First-principles data

When tetragonal Mg30CoCrO32 (magnesium cobalt chromium oxide) (P4/mmm) is calculated with r2SCAN+U, the cobalt electric field gradient (Vzz) is 4.02 ×10²¹ V/m², the η of the EFG at Co is 0.00, the size of the Co NMR quadrupolar coupling CQ is 40.8 MHz, the maximum cobalt nuclear quadrupole resonance (NQR) frequency is 8.75 MHz, the chromium electric field gradient (Vzz) is -4.58 ×10²¹ V/m² and the η of the EFG at Cr is 0.00.